Simulation summary

tetragonal Mn-Fe-Pd compound MnFe₂Pd [I4/mmm] by DFT (r2SCAN) (remark: not the ground state; without LO-TO splitting) -> top zone-centre optical mode 262 1/cm
triclinic GaBr₂I [P-1], pressure: 4 GPa by PET-MAD-S 1.6+D3(BJ) (machine-learned potential) (remark: without LO-TO splitting) -> top zone-centre optical mode 324 1/cm
orthorhombic Hf₂AlSiGe [Imm2] by hybrid DFT (HSE06) (remark: without LO-TO splitting) -> top zone-centre optical mode 426 1/cm
tetragonal CuScTe₂ (copper scandium telluride) [I-42d] by DFT-PBEsol (remark: without LO-TO splitting) -> top zone-centre optical mode 237 1/cm